First-principles data

Pb3SnS3Se in R3m
functional: PET-OMAD-S (machine-learned potential)
ΔHf: -0.52 eV atom⁻¹